Task: estimate the HSE06 (partly with r²SCAN force constants) + T-matrix and Boltzmann transport result for an aluminum interstitial (Al_{i}) in InP (charge +3, no free-carrier scattering) (remark: the same calculation in r2SCAN missed its lab check on dopants that give free carriers; the defect's scattering is probably a little low).
Answer: kL (300 K, defect conc. 1e17 cm⁻³) 71.3 W/(m K), lattice thermal conductivity (LTC) with 1 × 10^18 defects/cm^3 at T = 300 K 67.8 W/(m K), phonon contribution to the thermal conductivity at 300 K with 1 × 10¹⁹ defects per cm³ 49.8 W/(m K), κL at 300 K with 1 × 10²⁰ defects/cm³ 24.4 W/(m K) and lattice part of the thermal conductivity at 300 K with 1 × 10²¹ defects per cm³ 12.6 W/(m K)

Q: What does r²SCAN + T-matrix and Boltzmann transport give for carbon replacing boron (CB) in c-BN (charge -1, C relaxed off the site, no free-carrier scattering) (remark: this method missed its lab check on dopants that give free carriers; the defect's scattering is probably a little low)?
A: The kL (300 K, defect conc. 1e17 cm⁻³) is 813 W/(m K), the lattice thermal conductivity (LTC) with 1 × 10^18 defects/cm^3 at T = 300 K is 805 W/(m K), the phonon contribution to the thermal conductivity at 300 K with 1 × 10¹⁹ defects per cm³ is 732 W/(m K), the κL at 300 K with 1 × 10²⁰ defects/cm³ is 460 W/(m K) and the lattice part of the thermal conductivity at 300 K with 1 × 10²¹ defects per cm³ is 211 W/(m K).

Task: estimate the HSE06 (partly with r²SCAN force constants) + T-matrix and Boltzmann transport result for a phosphorus interstitial (P_{i}) in GaAs (charge +1, no free-carrier scattering, 1e20 defects/cm³) (remark: the same calculation in r2SCAN missed its lab check on dopants that give free carriers; the defect's scattering is probably a little low; from a small supercell, whose images affect the defect strongly).
Answer: kL (T = 300 K, boundary scattering length 20 nm) 5.19 W/(m K), kL (T = 300 K, boundary scattering length 100 nm) 8.98 W/(m K) and kL (T = 300 K, boundary scattering length 1000 nm) 12.9 W/(m K)

Q: What does HSE06 (partly with r²SCAN force constants) + T-matrix and Boltzmann transport give for lead replacing magnesium (PbMg) in MgO (neutral) (remark: the same calculation in r2SCAN missed its lab check)?
A: The kL (300 K, defect conc. 1e17 cm⁻³) is 54.8 W/(m K), the lattice thermal conductivity (LTC) with 1 × 10^18 defects/cm^3 at T = 300 K is 54.0 W/(m K), the phonon contribution to the thermal conductivity at 300 K with 1 × 10¹⁹ defects per cm³ is 49.8 W/(m K), the κL at 300 K with 1 × 10²⁰ defects/cm³ is 33.9 W/(m K) and the lattice part of the thermal conductivity at 300 K with 1 × 10²¹ defects per cm³ is 11.7 W/(m K).